{"formula": "the aqueous equilibrium [PdCl(H2O)3]⁺ ⇌ [PdCl(OH)(H2O)2] + H⁺", "xc": "PBE0-D3(BJ)/SMD//B3LYP-D4 with no outer waters and a literature proton hydration energy", "remark": "the same calculation in ωB97M-V/SMD missed its lab check; the method's mean absolute error on like measurements is 4.1 log units", "pKa at 25 °C": 2.2}
{"formula": "atomic N adsorbed on dried amorphous SiO2, with strained, exposed Si and 1.4 free OH per nm²", "case": "adsorbate surface density 0.69 × 10¹⁸ m⁻²", "xc": "r2SCAN+rVV10", "remark": "one small patch, and a learned potential made the glass; the surface is metastable, as it has a lower form; a bond of the surface opens", "deformation energy of the surface [eV]": 2.94, "interaction energy of the deformed adsorbate and surface [eV]": -4.69, "nonlocal dispersion term of the adsorption energy [eV]": -0.06, "zero-point energy change on adsorption [eV]": 0.10, "highest harmonic wavenumber of the adsorbate [cm-1]": 1039}
{"formula": "monoclinic HfO2", "sg": "P21/c", "case": "N on O's site, on the O site with 4 Hf neighbours at a mean 2.20 Å, net spin 1 μB at charge 0 and 0 μB at charge -1, in a metastable form at charge 0", "xc": "r²SCAN", "remark": "one charge is never the lowest (negative U); from an extrapolated curve; such values missed their lab check", "relaxation energy (charge 0, from the geometry of charge -1) [eV]": 0.93, "Huang Rhys factor (charge 0, from the geometry of charge -1)": 28}
{"formula": "an isolated pair of neutral Mn and As atoms", "case": "lowest electronic state found, relative to the separate atoms", "xc": "scalar-relativistic LDA", "remark": "not checked against measurements", "interaction energy (2 Å apart) [eV]": -2.626, "interaction energy (2.2 Å apart) [eV]": -2.810}
{"formula": "4H-SiC", "case": "Te–vacancy pair moving on the Si sublattice, path: the lowest for long-range travel within one plane, charge +1", "xc": "HSE06", "remark": "not checked against measurements", "migration barrier [eV]": 6.24}
{"formula": "the reaction SiH2I* → SiH2* + I* on Ni/Si-terminated NiSi(111)", "xc": "RPBE//rev-vdW-DF2", "activation barrier from the adsorbed reactant [eV]": 0.32}
{"formula": "missing Si atom close to the Si3N4/Si(001) heterointerface", "case": "3.8 Å into the Si from interface 2, at a site bonded to 4 Si", "xc": "TASK", "remark": "one site in one model; a nearby site is lower; a lower state of another sort isn't counted; includes a wider rearrangement of the stack; not converged with the cell's size; the same calculation in HSE06 missed its lab check", "effective correlation energy U (charge +1) [eV]": 0.16}
{"formula": "the reaction (CH3)3CNH2* → (CH3)3CNH* + H* on Mo(111)", "xc": "rev-vdW-DF2", "N-H distance in the transition state (breaking bond) [Å]": 1.38, "magnitude of the transition state's imaginary frequency (rigid slab) [cm-1]": 1247, "net Bader charge on the adsorbate in the transition state [e]": -0.41, "zero-point correction to the forward barrier [eV]": -0.21}
{"formula": "polar orthorhombic (Pca21) HfO2 with N on 3.12% of the anion sites and compensating vacancies on 1.56% of the O sites", "case": "(111) thin film biaxially strained by +2%, Hf32O61N2 simulation cell, single-domain state, x_1 along the long axis, x_3 along P measured from fluorite", "xc": "LDA", "remark": "not checked against measurements", "piezoelectric constant e33 [C/m²]": -1.13, "piezoelectric constant e31 [C/m²]": -1.69, "piezoelectric constant e32 [C/m²]": -1.34, "piezoelectric constant e15 [C/m²]": -0.27, "piezoelectric constant e24 [C/m²]": 0.67}
{"formula": "amorphous multicomponent oxide with In, Ga and Zn cations in a mole ratio of 5:1:3", "case": "In atom (with a share of the trapped electrons; neighbours O at 2.07, 2.17, 2.21 and 2.23 Å; nearest metal Zn at 3.04 Å; 1.83 Å from the defect) at an O vacancy holding one H (charge -1; as H on metal; the missing O was bonded to 1 Ga and 2 Zn; nearest metals In at 1.6 Å, In at 1.8 Å, Zn at 1.9 Å, Zn at 3.5 Å and In at 3.6 Å)", "xc": "HSE06 ΔSCF on r2SCAN geometries", "remark": "not checked against measurements; a learned potential made the glass; it may ionize in a larger cell; metals trap two of the electrons, and in HSE06 such forms are almost never as stable as charge +1; without the cell's charged background, about 0.2 eV higher per unit of positive charge", "core-level In 3d binding-energy shift (relative to its element's mean in the defect-free film) [eV]": -0.59}
{"formula": "polar orthorhombic (Pca21) ZrO2 with Er on 12.5% of the cation sites and compensating vacancies on 3.12% of the O sites", "case": "stress-free, Zr28Er4O62 SQS supercell, one configuration", "xc": "HSE06", "remark": "not checked against measurements; a more distorted form of the stress-free polar phase is lower", "lattice constant a [Å]": 5.281, "lattice constant b [Å]": 5.097, "lattice constant c [Å]": 5.148}
{"formula": "one Pt atom on free-standing monolayer h-BN with a single B vacancy, at 4% biaxial tension", "xc": "r2SCAN+rVV10", "remark": "this method missed its lab check", "binding energy (at its deepest site, against the free atom, positive if bound) [eV]": 7.36, "energy relative to the free atom (at the transition state for passing through) [eV]": -6.63, "energy relative to bulk Pt (at its deepest site) [eV]": -1.25, "energy relative to bulk Pt (at the transition state for passing through) [eV]": -0.52, "energy relative to an adatom on the pristine sheet (at its deepest site) [eV]": -5.35, "energy relative to an adatom on the pristine sheet (at the transition state for passing through) [eV]": -4.62}
{"formula": "bare Rh(111)", "case": "F atom (bonded to 3 Rh of the surface; one of 2 alike) of reacted XeF2 (split into Xe (on Rh) and 2 × F (on Rh)), coverage 1.01 per nm²", "xc": "PBEsol ΔSCF on r2SCAN+rVV10 geometries", "remark": "its lab check passed, but had no case like this; other products may be lower", "core-level F 1s binding energy (from the Fermi level, calibrated to one measured line) [eV]": 682.88}
{"formula": "missing O atom near the interface of amorphous Al2O3 with amorphous In3GaZn2O8", "case": "d = 6.7 Å from interface 2 into a-In3GaZn2O8, local coordination 4 × In", "xc": "TASK", "remark": "one site in one model; the glass itself may hold the carrier; the defect moves or rebonds away from this site; not converged with the cell's size; a lower structure may be missing; the same calculation in HSE06 missed its lab check", "transition level above valence band of amorphous In3GaZn2O8 (+2/0) [eV]": 1.90}
{"formula": "first transition state in the aqueous cleavage of the Ge-N bond of Ge(OH)3-NHGeH3 (a cluster model of germanium oxynitride) by acid hydrolysis with H3O⁺", "case": "3 further explicit waters, etchant at 1 mol/L, associative path; at this point: Ge-O forms", "xc": "ωB97M-V/SMD//B3LYP-D4", "Ge-N Wiberg bond order (bond to the leaving group)": 0.62, "intrinsic atomic orbital charge on the central Ge [e]": 1.74, "intrinsic atomic orbital charge on the leaving N [e]": -0.86, "Ge-O Wiberg bond order (forming bond)": 0.08}
{"formula": "H-passivated Si(100)-2×1 surface with H–Si–Si–H dimers", "case": "ordered monolayer of the alkene C12H7F17 (Si-H* + R-CH=CH2 → Si-CH2CH2R*, R = 1H,1H,2H,2H-perfluorodecyl)", "xc": "r2SCAN+rVV10 on rev-vdW-DF2 geometries", "remark": "not checked against measurements; a small difference, which magnifies errors", "reaction energy per added molecule (on going from 2.26 to 3.38 per nm², negative if favourable) [eV]": -2.5}
{"formula": "bare, unpassivated (100) TiN", "case": "C atom (bonded to 3 H and C) of intact adsorbed EtI, adsorbed at a surface density of 0.86 × 10¹⁴ per cm²", "xc": "r2SCAN ΔSCF on r2SCAN+rVV10 geometries", "remark": "its lab check passed, but had no case like this", "core-level C 1s binding energy (from the Fermi level, calibrated to one measured line) [eV]": 286.30}
{"formula": "ZnO", "case": "Sn–vacancy complex (SnZn–VZn), charge +1, spin 1/2, about C1 symmetry, nucleus: O with 4 Zn at 1.95 to 1.99 Å, 3.02 Å from the atom with the most spin", "xc": "HSE06", "net p spin on the atom (in its PAW sphere) [electrons]": 0.030}
{"formula": "low-density amorphous InGaZnO4 (5.24 g/cm³)", "case": "O atom (neighbours Ga at 1.81 Å (which has 3 O), Ga at 1.86 Å (4 O), Zn at 2.13 Å (4 O); 3.41 Å from the defect) at an O vacancy (charge +1; the missing O was bonded to 2 Ga and 1 Zn; nearest metals Ga at 1.8 Å, Ga at 1.8 Å, Zn at 2.1 Å, Zn at 2.9 Å and Zn at 3.6 Å)", "xc": "HSE06 on r2SCAN geometries", "remark": "not checked against measurements; a learned potential made the glass; the structure isn't a minimum in HSE06; this form is never the stable one in HSE06", "isotropic ¹⁷O hyperfine coupling [MHz]": -31.3, "principal ¹⁷O hyperfine value (smallest in size) [MHz]": -19.6, "principal ¹⁷O hyperfine value (middle in size) [MHz]": -20.1, "principal ¹⁷O hyperfine value (largest in size) [MHz]": -54.1}
{"formula": "AlHCl2(ads) on Ir(111)", "xc": "optB88-vdW//rev-vdW-DF2", "remark": "the same calculation in rev-vdW-DF2 missed its lab check on binding energies; a bond is so stretched that an adsorbate may be little more than its pieces", "harmonic free energy of adsorption at 10 Pa (200 °C) [eV]": -1.69, "harmonic free energy of adsorption at 10 Pa (300 °C) [eV]": -1.43, "harmonic free energy of adsorption at 10 Pa (400 °C) [eV]": -1.18}
{"formula": "InP", "case": "Ga incorporated on the In sublattice (GaIn), N_defect = 1E+20 cm-3, zero defect charge", "xc": "r2SCAN + T-matrix and Boltzmann transport", "remark": "this method missed its lab check", "lattice thermal conductivity at 300 K (with only the defect's mass change) [W/(m K)]": 46.1, "lattice thermal conductivity at 300 K (with only the defect's force-constant change) [W/(m K)]": 49.9}
{"formula": "amorphous Al2O3 with 7.2 OH per nm²", "case": "N atom (bonded to 2 H and C, and to Al of the surface) of intact adsorbed tBuNH2, coverage 0.90 per nm²", "xc": "r2SCAN ΔSCF on r2SCAN+rVV10 geometries", "remark": "one small patch, and a learned potential made the glass; the surface is metastable, as it has a lower form", "core-level N 1s binding energy (from the vacuum level of the adsorbate-free surface, calibrated to one measured line) [eV]": 405.68}
{"formula": "clean copper (111) surface", "case": "reaction HfCp2Cl2 → C10H9Cl2Hf* + H* (by C-H scission; HfCp2Cl2 = dichlorobis(cyclopentadienyl)hafnium), A = 0.88 nm² per cell", "xc": "RPBE//r2SCAN+rVV10", "remark": "not checked against measurements", "reaction energy (from the separated reactants to the adsorbed products) [eV]": 2.19}
{"formula": "GaAs", "sg": "F-43m", "case": "N on As's site at the antiphase boundary on (110), after sliding sideways from the ideal structure, charge 0, relative to its site in the bulk", "xc": "PBEsol on rescaled r2SCAN geometries (VASP)", "remark": "not checked against measurements; the reference site may not be converged", "site energy (1.1 Å from the fault's middle, beside 1 As and 3 Ga) [eV]": 0.330, "site energy (3.0 Å from the fault's middle, beside 4 Ga) [eV]": -0.182}